Simulation summary

compound, system, theory, remark, result
Nb at an Ru site in a-Ru₈₀P₂₀, mean over sites, RPBE on r²SCAN geometries, not checked against measurements; a learned potential made the glass; sites were chosen for an easy hop of the host's atom, impurity–vacancy binding energy with a neighboring V_Ru (positive values mean attraction) 0.19 eV; migration energy for exchange with a neighbouring Ru vacancy 0.43 eV
Ta at an Ru site in a-Ru₇₂B₂₈, mean over sites, RPBE on r²SCAN geometries, not checked against measurements; a learned potential made the glass; some hops differ from the host atom's; only 2 sites gave a value; sites were chosen for an easy hop of the host's atom, impurity–vacancy binding energy with a neighboring V_Ru (positive values mean attraction) 0.19 eV